DFT results

r²SCAN predicts that Cr at an interstitial site in ordered Hf0.5Zr0.5O2 (space group Cmmm, no. 65) has a nearest-neighbour distance dNN of Cr (neighbour: O), charge +5 of 1.69 Å, a nearest-neighbour distance dNN of Cr (neighbour: O), charge +4 of 1.83 Å and a nearest-neighbour distance dNN of Cr (neighbour: O), charge 0 of 2.03 Å. HSE06 predicts that a Cr atom occupying a Hf lattice site in tetragonal hafnium oxide (remark: this charge state isn't settled) has a nearest-neighbour distance dNN of Cr (neighbour: O), charge -1 of 1.96 Å, a Cr displacement from the ideal lattice site, charge state -1 of 0.35 Å, a nearest-neighbour distance dNN of Cr (neighbour: O), charge -2 of 2.07 Å, a Cr displacement from the ideal lattice site, charge state -2 of 0.23 Å, a nearest-neighbour distance dNN of Cr (neighbour: O), charge -4 of 2.04 Å and a Cr displacement from the ideal lattice site, charge state -4 of 0.30 Å. HSE06 predicts that Cr at an interstitial site in B-tantalum pentoxide has a nearest-neighbour distance dNN of Cr (neighbour: O), charge +6 of 1.62 Å, a nearest-neighbour distance dNN of Cr (neighbour: O), charge +5 of 1.65 Å, a nearest-neighbour distance dNN of Cr (neighbour: O), charge +4 of 1.76 Å, a nearest-neighbour distance dNN of Cr (neighbour: O), charge +3 of 1.93 Å, a nearest-neighbour distance dNN of Cr (neighbour: O), charge +2 of 1.95 Å and a nearest-neighbour distance dNN of Cr (neighbour: O), charge 0 of 1.96 Å.